Simulation summary

| formula | space group | case | theory | result | experiment |
|---|---|---|---|---|---|
| cubic Mo$_4$GaS$_8$ | - | - | DFT (PBEsol) | a 9.665 angstrom | a = 9.73 Å (single crystal, X-ray diffraction) |
| fluorite-type AuIn$_2$ | - | Hf-on-In substitution, 12.5% Hf-doped | DFT (r2SCAN) | a 6.550 angstrom; average nearest-neighbor distance at the 4-coordinate dopant site 2.756 angstrom; relative change in mean atomic volume -1.140 % | - |
| Ga3Al3P4As2 | Pm | - | DFT (r2SCAN) | a 6.779 angstrom; unit-cell parameter b 3.915 angstrom; lattice constant c 9.578 angstrom | - |
| YNi3Cu9 | P-1 | - | DFT (r2SCAN) | a 4.764 angstrom; unit-cell parameter b 6.293 angstrom; lattice constant c 6.315 angstrom | - |
| Ca$_3$LaAl$_8$ | R3m | Ta-on-Ca substitution (next to 12 Al, 3 Ca and 1 La), 8.33% Ta-doped | DFT (r2SCAN) | a 5.627 angstrom; lattice constant c 27.61 angstrom; average nearest-neighbor distance at the 16-coordinate dopant site 3.244 angstrom; relative change in mean atomic volume -2.357 % | - |
| NbZnGa | P4/nmm | - | DFT (r2SCAN) | a 3.690 angstrom; lattice constant c 6.841 angstrom; mass density 8.128 g cm⁻³; average nearest-neighbor distance ⟨d$_{NN}$⟩ 2.581 angstrom; closest atom–atom distance 2.566 angstrom | - |
| CaPdAuAg | I$\bar{4}$m2 | - | DFT (r2SCAN) | a 4.235 angstrom; lattice constant c 8.349 angstrom; mass density 10.01 g cm⁻³; average nearest-neighbor distance ⟨d$_{NN}$⟩ 2.973 angstrom; closest atom–atom distance 2.973 angstrom | - |
| y-Y$_2$Si$_2$O$_7$ | - | Sb-on-Si substitution (site 1 of 2), 1-in-8 replacement | DFT (r2SCAN) | a 5.102 angstrom; unit-cell parameter b 8.139 angstrom; lattice constant c 7.314 angstrom; average nearest-neighbor distance at the 4-coordinate dopant site 1.960 angstrom; relative change in mean atomic volume 1.557 % | - |
| SrPd6Si4 | P-6m2 | Ag substituting for Pd (12-fold site), 1 in 18 | DFT (r2SCAN) | a 7.060 angstrom; lattice constant c 4.034 angstrom; average nearest-neighbor distance at the 12-coordinate dopant site 2.854 angstrom; relative change in mean atomic volume 0.762 % | - |
| Zr$_4$CuP | P4/mcc | - | DFT (r2SCAN) | a 6.497 angstrom; lattice constant c 5.359 angstrom | - |
| CdHg$_2$Te$_3$ | I$\bar{4}$m2 | Au-on-Hg substitution, 1-in-10 replacement | DFT (r2SCAN) | a 4.629 angstrom; lattice constant c 19.55 angstrom; average nearest-neighbor distance at the 4-coordinate dopant site 2.725 angstrom; relative change in mean atomic volume -1.463 % | - |
| Zn$_3$Ta$_2$O$_8$ | C2/c | Zr-on-Ta substitution, 1-in-4 replacement | DFT (r2SCAN) | a 8.916 angstrom; unit-cell parameter b 8.451 angstrom; lattice constant c 9.594 angstrom; average nearest-neighbor distance at the 6-coordinate dopant site 2.101 angstrom; relative change in mean atomic volume 1.420 % | - |
| RbMgSbBr$_6$ | P312 | - | hybrid DFT (HSE06) | a 7.133 angstrom; lattice constant c 7.721 angstrom; mass density 3.470 g cm⁻³; average nearest-neighbor distance ⟨d$_{NN}$⟩ 2.793 angstrom; closest atom–atom distance 2.690 angstrom | - |
| Zr$_4$NiAg | P4/mcc | - | DFT (r2SCAN) | a 6.675 angstrom; lattice constant c 5.350 angstrom; mass density 7.404 g cm⁻³; average nearest-neighbor distance ⟨d$_{NN}$⟩ 2.720 angstrom; closest atom–atom distance 2.675 angstrom | - |
| PbCuTe2 | P4/nmm | - | DFT (r2SCAN) | a 4.786 angstrom; lattice constant c 10.23 angstrom; mass density 7.455 g cm⁻³; average nearest-neighbor distance ⟨d$_{NN}$⟩ 2.739 angstrom; average distance from Pb to its 14 nearest neighbors 3.889 angstrom | - |
| NaAg2AsO4 | I-42m | - | hybrid DFT (HSE06) | a 4.959 angstrom; lattice constant c 9.996 angstrom; mass density 5.103 g cm⁻³; average nearest-neighbor distance ⟨d$_{NN}$⟩ 1.938 angstrom; closest atom–atom distance 1.692 angstrom | - |
| La$_2$PtAuZn$_4$ | Amm2 | Co-on-Pt substitution, 1-in-4 replacement | DFT (r2SCAN) | a 7.137 angstrom; unit-cell parameter b 4.482 angstrom; lattice constant c 10.03 angstrom; average nearest-neighbor distance at the 9-coordinate dopant site 2.719 angstrom; relative change in mean atomic volume -0.526 % | - |
| Ga2Te5 | I4/m | Zn substituting for Ga, 12.5% Zn | DFT (r2SCAN) | a 8.058 angstrom; lattice constant c 6.950 angstrom; average nearest-neighbor distance at the 4-coordinate dopant site 2.667 angstrom; relative change in mean atomic volume -1.805 % | - |
| Ga2S2Te | I41md | - | hybrid DFT (HSE06) | a 7.142 angstrom; lattice constant c 10.25 angstrom; mass density 4.206 g cm⁻³; average nearest-neighbor distance ⟨d$_{NN}$⟩ 2.349 angstrom; average distance from Te to its 2 nearest neighbors 2.559 angstrom | - |
| BaCaSbBr | R$\bar{3}$m | - | DFT (r2SCAN) | a 5.245 angstrom; lattice constant c 39.02 angstrom | - |
| In$_4$Ga$_4$Se$_7$Te | Pm | - | r²SCAN+D3(BJ) | a 6.799 angstrom; unit-cell parameter b 3.926 angstrom; lattice constant c 16.69 angstrom; lattice angle β of the conventional cell 90.39 ° | - |
| Ta$_3$Pd$_7$Au$_2$ | I4/mmm | - | DFT (r2SCAN) | a 3.938 angstrom; lattice constant c 24.13 angstrom | - |
| AgIn2PSe2 | I-4m2 | - | DFT (r2SCAN) | a 4.203 angstrom; lattice constant c 18.54 angstrom; mass density 5.339 g cm⁻³; average nearest-neighbor distance ⟨d$_{NN}$⟩ 2.594 angstrom; closest atom–atom distance 2.558 angstrom | - |
| Mg$_2$Ru$_2$P | C2/m | - | DFT (r2SCAN) | a 8.491 angstrom; unit-cell parameter b 8.491 angstrom; lattice constant c 4.340 angstrom | - |
| hexagonal InGaO$_3$ | - | P-on-Ga substitution, 16.7% P-doped | DFT (r2SCAN) | a 3.363 angstrom; lattice constant c 11.99 angstrom; average nearest-neighbor distance at the 5-coordinate dopant site 1.678 angstrom; relative change in mean atomic volume 1.384 % | - |
| Hf$_3$Ti$_2$VN$_6$ | P3m1 | Mo-on-vanadium substitution, 1-in-4 replacement | DFT (PBEsol) | a 3.084 angstrom; lattice constant c 15.00 angstrom; average nearest-neighbor distance at the 6-coordinate dopant site 2.163 angstrom; relative change in mean atomic volume 0.685 % | - |
| AgAl | Fmm2 | Au-on-Ag substitution (site 2 of 4), 1-in-12 replacement | DFT (r2SCAN) | a 5.631 angstrom; unit-cell parameter b 5.640 angstrom; lattice constant c 24.82 angstrom; average nearest-neighbor distance at the 12-coordinate dopant site 2.859 angstrom; relative change in mean atomic volume -0.238 % | - |
| AgSn$_2$Se$_3$ | Immm | - | DFT (r2SCAN) | a 4.134 angstrom; unit-cell parameter b 5.756 angstrom; lattice constant c 12.32 angstrom; mass density 6.593 g cm⁻³; average nearest-neighbor distance ⟨d$_{NN}$⟩ 2.878 angstrom; closest atom–atom distance 2.878 angstrom | - |
| Cu3GaAl2Se6 | C2 | S substituting for Se (site 4 of 6), 1 in 12 | DFT (r2SCAN) | a 7.886 angstrom; unit-cell parameter b 11.01 angstrom; lattice constant c 12.46 angstrom; average nearest-neighbor distance at the 4-coordinate dopant site 2.294 angstrom; relative change in mean atomic volume -1.326 % | - |
| TiTaCo$_3$Cu | R3m | W-on-Ti substitution, 1-in-4 replacement | DFT (PBEsol) | a 4.735 angstrom; lattice constant c 11.32 angstrom; average nearest-neighbor distance at the 16-coordinate dopant site 2.774 angstrom; relative change in mean atomic volume -0.055 % | - |
| PtNi$_3$Ge$_2$ | P4mm | Ga-on-Ge substitution (next to 5 Ni and 4 Pt), 25% Ga-doped | DFT (r2SCAN) | a 3.552 angstrom; lattice constant c 6.123 angstrom; average nearest-neighbor distance at the 9-coordinate dopant site 2.489 angstrom; relative change in mean atomic volume -0.463 % | - |
| Sc5Si3 | P63/mcm | Zr substituting for Sc (8-fold site), 1 in 30 | DFT (r2SCAN) | a 7.889 angstrom; lattice constant c 5.833 angstrom; average nearest-neighbor distance at the 8-coordinate dopant site 2.851 angstrom; relative change in mean atomic volume 0.015 % | - |